DFT results

Formula & Space group & System & experiment & Functional & Remark & Result \\
\hline
alpha-Mg & - & 1 GPa & Mg (hcp, P63/mmc) at ambient pressure: highest zone-centre phonon 7.23 THz, or 241 cm⁻¹ (290 K, Γ3+ mode, from force-constant fit to measured phonon data) & MEAM (force field) & without LO-TO splitting & ω_max(Γ) 260 1/cm \\
hexagonal WC & P-6m2 & +0.75% biaxial strain in the (10-10) plane & - & r²SCAN & without LO-TO splitting & ω_max(Γ) 610 1/cm \\
AlN (aluminum nitride) & - & under uniaxial strain of +1.2% in the [11̄00] direction & - & PBEsol & - & ⟨ε⊥⟩ -0.303 % \\
9R Li & R-3m & - & - & PBE & - & c-axis resistivity–mean free path product 9.395 10⁻¹⁶ Ω m²; E − E_bcc -2.52 meV per atom \\
Li-Rh-In compound LiRhIn₂ & Fm3̄m & - & - & vdW-DF-cx & - & mean atomic volume 17.1 Å³ per atom \\
antifluorite Rb₂O & Fm3̄m & - & - & GLLB-SC & - & calculated minimum direct band gap 5.738 eV \\
Cu₃Al₂InO₆ (copper aluminum indium oxide) & C2/m & - & - & revPBE+D3 & doubtful & orientationally averaged effective hole mass (harmonic average) 3.086 m_e \\
CrB-type NiB & - & ε_biax = -3.6% in the (100) plane, all other strains zero & - & r²SCAN & - & DOS within ~0.2 eV of EF 0.252 states/eV per atom; mean Fermi velocity ⟨vF⟩ 4.904 10⁵ m/s; direction-averaged ωp 5.055 eV; orientationally averaged ρλ figure of merit 11.27 10⁻¹⁶ Ω m²; energy relative to the unstrained structure 46.83 meV per atom; mean biaxial stress (tension positive) -28.80 GPa \\